Computed values

Formula  Space group  Case  Method  Ionization energy [eV]
Rb4Mg3H10(110) surface  Cmce, orthorhombic  terminated by H over Mg, from the bulk band edges  HSE06 hybrid DFT  4.92
monoclinic Y4Al2O9(011) surface  -  terminated by O over O and Al, from the bulk band edges  HSE06 hybrid DFT  7.23